DFT-PBEsol gives an indium substitutional on lead in a sheet of PbSb2Te4 (substituted fraction x = 1/4) a workfunction of 4.77 eV. HSE06@PBE gives BaPbSn2O6 [No. 38] a theoretical maximum gap around the Fermi energy of 2.236 eV and a theoretical HOMO-LUMO energy gap ΔEHL of 2.236 eV.